DFT results

crystal, symmetry, case, method, remark, result
α-quartz silicon dioxide, -, "pair made of N incorporated on the O sublattice and S incorporated on the O sublattice, ground-state structure at each charge state q", r²SCAN, its two charges lie on unlike sites or axes; not checked against measurements, charge-state transition level (−1/0) referenced to the VBM 2.92 eV; pressure derivative of the (0/-1) level position above the valence-band maximum 26 meV/GPa; pressure coefficient of the energy separation from the (0/-1) level up to the CBM 67 meV/GPa
cubic Al3 As4 In1, P4̄3m, "Si in an interstitial position, chemically ordered alloy", HSE, a lower state may be missing; this method missed its lab check, charge-state transition level (0/+2) referenced to the VBM 0.99 eV; charge-state transition level (0/+2) under the CBM 1.16 eV
c-boron arsenide, -, "Ge incorporated on the B sublattice, ground-state structure at each charge state q", r²SCAN, one charge would lose its carrier to a band; not checked against measurements, charge-state transition level (0/+1) referenced to the VBM 1.43 eV; pressure derivative of the (+1/0) level position above the valence-band maximum -4 meV/GPa; pressure coefficient of the energy separation from the (+1/0) level up to the CBM -3 meV/GPa
wurtzite GaN, P63mc, "Ca on Ga's site next to Cd on Ga's site, net spin 1 μB at charge +1 and 0 μB at charge 0", HISS, the spin is unsure; may be a broken-symmetry spin state; this method missed its lab check, charge-state transition level (0/+1) referenced to the VBM 0.26 eV; charge-state transition level (0/+1) under the CBM 3.80 eV